DFT results

At the r2SCAN+rVV10 level, Sn3Rh4Sb6Se3 (space group R3) shows an energy of formation of -0.4 eV per atom.

According to r2SCAN+rVV10, Au2RbBr3 (space group Imm2) has an energy of formation of -0.7 eV per atom.

At the r2SCAN level, TiOI (space group Pmmn) shows an energy of formation of -2.1 eV per atom.

At the r2SCAN+U level, Co3Li7O10 (space group C2/m) shows an energy of formation of -1.6 eV per atom.